Task: estimate the PBEsol result for B5PAs3Sb (R3m) (+3% (10-10) biaxial strain, out-of-plane dimension fixed) (remark: doubtful: the gap is so narrow that the bands may be crossed or inverted).
Answer: calculated minimum direct band gap 1.167 eV

Task: estimate the r²SCAN result for Mg3ZnCd2S4Se2 (P1).
Answer: directional harmonic mean hole mass ⟨1/mh*⟩⁻¹ 0.589 m0

Task: estimate the PBEsol result for Rb2KHg3Sb2 (R-3m).
Answer: V/N 33.3 Å³/atom

Task: estimate the WC result for Y4GeBiSe2 (Imma) (under an applied pressure of 1.5 GPa).
Answer: electronic density of states near the Fermi level (within about 0.4 eV) 0.283 states/eV per atom

Task: estimate the PBEsol result for FeNi2S4 (C2/m).
Answer: formation energy per atom -0.47 eV/atom

Task: estimate the SevenNet-l3i5+D3(BJ) (machine-learned potential) result for C12H8O4S4 (C222_1) ((001) biaxial strain, ε = -2.4%).
Answer: total energy per atom referenced to zero strain 2.751 meV atom⁻¹ and direction-averaged in-plane stress σip (positive for tension) -1.903 GPa

Q: What does PBEsol give for Pb2SiGe2 (Cm) (-1% [100] uniaxial strain)?
A: The V/N is 28.3 Å³/atom.

Task: estimate the HSEsol result for Ni2PdAuSn2 (P4/nmm).
Answer: calculated electronic band gap 0.00 eV

Task: estimate the r²SCAN result for CaPt2GeSi (P4/nmm).
Answer: K0 127 GPa

Q: What does HSEsol give for Co3NiAl2 (Cm) (-0.8% biaxial strain in the (100) plane)?
A: The calculated electronic band gap is 0.00 eV.

Task: estimate the LDA (VWN) result for Mo4IrRhCu2 (P4/mmm).
Answer: electronic density of states near the Fermi level (within about 0.2 eV) 1.143 states/eV per atom

Task: estimate the r²SCAN result for CaSiF6 (R-3) (remark: doubtful: it relaxed to a cell whose proportions differ from the given one's by over 8%).
Answer: V/N 13.2 Å³/atom

Q: What does HSE12s give for Nb2IrCo (R-3m)?
A: The calculated electronic band gap is 0.00 eV.

Q: What does r²SCAN give for Hf3V2C3N2 (I4/mmm)?
A: The lowest Γ-point phonon frequency excluding acoustic modes (imaginary reported as negative) is 96.23 1/cm.

Task: estimate the vdW-DF-C09 result for Zr5Te4 (I4/m) ((001) biaxial strain, ε = -0.8%).
Answer: electronic density of states near the Fermi level (within about 0.2 eV) 0.607 states/eV per atom

Task: estimate the HSE06 result for Be2Hf (P6/mmm).
Answer: calculated electronic band gap 0.00 eV

Q: What does PBEsol give for Cs2CdPbO4 (P1)?
A: The average electron effective mass is 0.34 m0.

Task: estimate the CHGNet 0.3.0 (machine-learned potential) result for HfTiSiGe (P2_1/m) ((001) biaxial strain, ε = +2.4%).
Answer: V/N 16.9 Å³/atom

Q: What does PBEsol give for LuAlB2O6 (R-3)?
A: The V/N is 9.5 Å³/atom.

Task: estimate the PBEsol result for InPbI3 (Cmcm).
Answer: calculated minimum direct band gap 1.666 eV

Task: estimate the PBEsol result for TiWPtSi3 (Amm2).
Answer: calculated electronic band gap 0.00 eV

Task: estimate the LDA result for FePt4PdSb (P4/mmm) (remark: doubtful: it includes the strain energy of another functional's geometry).
Answer: formation energy per atom -0.20 eV/atom

Q: What does PET-OMat-S (machine-learned potential) give for Mn5Ga2Ge (I-4m2) (remark: not the ground state)?
A: The K0 is 142 GPa.

Task: estimate the HSE06 result for Tl2TaSBr5 (I4mm).
Answer: calculated minimum direct band gap 2.722 eV